At the GGA-PBE level, LuYO3 [R32, No. 155] (under biaxial strain of +1% in the (11-20) plane) shows a lattice parameter along the a axis of 5.777 Å, a cell parameter along the c axis of 15.26 Å, a density ρ of 7.112 g/cc, a mean nearest-neighbor separation of 2.226 Å, a shortest O nearest-neighbour distance of 2.214 Å and a distance from O to its farthest first-shell neighbor of 2.387 Å.

At the optB88-vdW level, Ta2CN [P-6m2, No. 187] shows a mean atomic volume of 11 Å^3/atom.

According to GGA-PBE, Ti3Co3SiGe2 [P-62m] has a formation energy of -0.7 eV per atom.

According to PET-OMAD-S (machine-learned potential), Ga7P2As5 [R3m] has an incompressibility of 67 GPa.

According to revTPSS, Al3Ga2InAs6 [Pm, No. 6] (remark: doubtful: it includes the strain energy of another functional's geometry) has a formation energy of -0.3 eV per atom.

At the r²SCAN+D3(BJ)+SOC level, AlBNSb [P-6m2, No. 187] shows a lowest optical phonon frequency at Γ (imaginary shown as negative) of -223.0 1/cm.

At the PET-OMAD-S (machine-learned potential) level, Al2Zr5C3 [R-3m, No. 166] (+3% axial strain in the [11-20] direction) shows a mean atomic volume of 16 Å^3/atom.

At the PET-OMat-S (machine-learned potential) level, In2Sc5N7 [I4/mmm, No. 139] shows a lowest optical phonon frequency at Γ (imaginary shown as negative) of 84.39 1/cm.